BP1−xAsx (x = 0.631) in F-43m, random substitutional alloy | r²SCAN | mixing energy 10.4 meV/atom | interaction parameter 0.090 eV per shared site | density 4.47 g/cm³ | volume above Vegard's law -0.1 %
Lu2WO6 in P212121, hydrogen at an interstitial site (H_i) | r²SCAN with HSE06 band edges | transition level above valence band (+1/0) 4.02 eV | transition level below conduction band (+1/0) 0.95 eV | transition level above valence band (0/-1) 4.42 eV | transition level below conduction band (0/-1) 0.54 eV
SrTiSi3O9 in P-6c2, (0001) surface, ending in half a plane of SrTi over 3 O | r²SCAN | calculated gap at face 0.74 eV
CoIn2(0 0 1) in P-1, outermost layer In, subsurface CoIn2 | r²SCAN | outer atoms move out from slab middle (In) -0.13 Å
dicalcium ruthenate(1 0 0) in P21/c, outermost layer O, subsurface Ca | r²SCAN | tensile surface stress averaged over directions 0.7 N/m
Mg6TiO8 in Fm-3m, fluorine on the oxygen site (F_O), atomic position 24e: 0.23, 0, 0 | r²SCAN with HSE06 band edges | unpaired electrons (charge +1) 0.00 | unpaired electrons (charge 0) 1
HfS3 in P21/m, (10-1) surface, ending in half a plane of S over Hf, half a plane of S and S | r²SCAN+rVV10 | tensile surface stress averaged over directions 0.2 N/m
epsilon-Fe5Al8, Ga as a dilute alloying solute | r²SCAN (remark: it replaces Al; with a chemical potential of -0.25 eV for the replaced atom) | heat of solution from its element 0.01 eV
C28H28CdCl2N8 in P-1, (100) surface, ending in half a plane of H over CH, CH (out of C2H3Cl), C (out of 3 C), H, C, CH, 2 C (out of 3 C), CH2Cl (out of C2H3Cl), H, H, H, C2N2, half a plane of H and H, from the bulk band edges | r²SCAN+rVV10 | electron affinity 1.47 eV
ordered Mg0.25Zn0.75O(1 0 -1) in Cm, outermost layer MgZnO2, subsurface Zn2O2, from the bulk band edges | r²SCAN | ionization energy 5.69 eV
LiSr3IrO6(0 0 1) in C2/c, outermost layer O, subsurface LiSr, from the bulk band edges | r²SCAN | ionization energy 3.68 eV
Ca2Mg2As3(0 1 0) in C2/m, outermost layer Ca2Mg2As3, subsurface Ca2Mg2As3 | r²SCAN | filled surface states above valence top 0.26 eV | tensile surface stress averaged over directions 0.0 N/m
211 MAX phase vanadium aluminum carbide, migration of the aluminum interstitial, path: the easiest | r²SCAN on a learned potential's paths | migration barrier 0.26 eV
HfCu2P2 in P-3m1, neutral copper-site vacancy (V_Cu), Cu-rich chemical potentials | r²SCAN | formation energy 0.27 eV
BiSbS3 in Pnma, S vacancy, site 4c at 0.32 0.25 0.21 | DD-RSH-CAM (remark: further charges may be stable) | transition level above valence band (+2/0) 1.19 eV | transition level below conduction band (+2/0) 0.67 eV
monoclinic ZrO2 in P21/c, Ge on Zr's site next to Sr on Zr's site | HSE | binding energy (positive if they attract) (Fermi level at mid-gap) 0.63 eV | binding energy (positive if they attract) (Fermi level at the conduction band's bottom) -0.42 eV